wurtzite InN in P63mc, at 1.5 GPa | PBE+D3 | lowest zone-center optical phonon frequency (negative if imaginary) 76.56 cm^-1
Al2Cu in No. 164 | PET-OMAD-S (machine-learned potential) | lowest zone-center optical phonon frequency (negative if imaginary) -49.83 cm^-1
PdFe2Co in No. 156 | MACE-MPA-0 (machine-learned potential) | lowest zone-center optical phonon frequency (negative if imaginary) 72.33 cm^-1
Si2GeO6 in No. 5 | PBEsol | lowest zone-center optical phonon frequency (negative if imaginary) 120.4 cm^-1 | mean clamped-ion dielectric constant 2.676 | long-wavelength refractive index n∞ averaged over polarisation directions 1.636
tausonite (SrTiO3), -1% equibiaxial strain in (001) | PBE | lowest zone-center optical phonon frequency (negative if imaginary) -160.2 cm^-1 | mean clamped-ion dielectric constant 6.306; vs measured: unstrained SrTiO3 (perovskite, Pm-3m): electronic permittivity = 5.2
Ag3Ga in No. 221 | LDA | lowest zone-center optical phonon frequency (negative if imaginary) 94.43 cm^-1
LaY4N5 in No. 166, -1% equibiaxial strain in (0001) | PET-MAD-S 1.6 (machine-learned potential) | lowest zone-center optical phonon frequency (negative if imaginary) 72.92 cm^-1
Sc2InN3 in No. 71, -3.6% [100] uniaxial strain | PBE | lowest zone-center optical phonon frequency (negative if imaginary) 139.4 cm^-1 | mean clamped-ion dielectric constant 9.459 | long-wavelength refractive index n∞ averaged over polarisation directions 3.075